| compound | space group | method | result |
|---|---|---|---|
| triclinic BiNaCs | P-1 | r2SCAN+rVV10 | closest Na–Bi contact distance 3.13 Å; closest Cs–Na contact distance 3.52 Å |
| orthorhombic NpBiLiS4 | Imma | r2SCAN+rVV10 | mean atomic volume 26 A^3/atom |
| wurtzite beryllium telluride | - | r2SCAN | ratio of bulk modulus to shear modulus 1.39; P-wave velocity VP 4.80 km s⁻¹; transverse acoustic velocity 2.91 km s⁻¹; Debye velocity 3.22 km s⁻¹; Debye temperature 339 K; minimum lattice thermal conductivity 0.74 W/(m·K) |
| tetragonal TlMgBa | P4/nmm | r2SCAN | plasma frequency 3.30 eV; RMS Fermi velocity 4.77 ×10⁵ m/s; product of electrical resistivity ρ and carrier mean free path λ 22.8 ×10⁻¹⁶ Ω m²; plasma frequency along the direction where it is lowest 1.13 eV; largest principal plasma frequency 3.96 eV; ρ0λ along the best axis 15.8 ×10⁻¹⁶ Ω m² |
| Mg2RhAl4Ge2 | I4/mmm | r2SCAN | ε2^inter(3 eV) 28; ε2^inter(5 eV) 8.3 |
| orthorhombic potassium orthonitrate | Pnma | HSE06 | calculated smallest direct band-gap energy Eg,dir 5.63 eV; bandgap calculated with spin–orbit coupling (SOC) 5.63 eV |
| orthorhombic Sn5Sr | Immm | r2SCAN | formation energy -0.2 eV atom⁻¹ |
| orthorhombic Ga5Au2Ca | Immm | r2SCAN | resistivity × MFP, worst axis 17.5 ×10⁻¹⁶ Ω m² |
| tetragonal CuRb2Cl5 | I4mm | r2SCAN+rVV10 | electron density-of-states effective mass 9.4 m0; effective conduction band density of states (300 K) 7.3e+20 cm^-3; energy separation to the next conduction band 4.27 eV; hole effective mass 2.6 m0; hole density-of-states effective mass 3.5 m0; NV (300 K) 1.7e+20 cm^-3 |
| tetragonal In4Zr3Sc | P4/mmm | r2SCAN | formation energy -0.5 eV atom⁻¹ |
| tetragonal In4PdLa5 | P4/mmm | r2SCAN | ε2^inter(3 eV) 9.7; ε2^inter(5 eV) 7.5 |
| monoclinic YCeK2O4 | P2/m | r2SCAN+U | magnetic moment 0.0 μ_B/atom |